compound  space group  case  method  lowest Γ-point phonon frequency excluding acoustic modes (imaginary reported as negative) [cm^-1]  average high-frequency dielectric constant  static refractive index n(0) averaged over directions  signed birefringence (nε − nω)
ScInGa₂N₄  No. 82  at the lattice parameters of YInGa₂N₄  r2SCAN meta-GGA  156.3  6.368  2.523  -0.050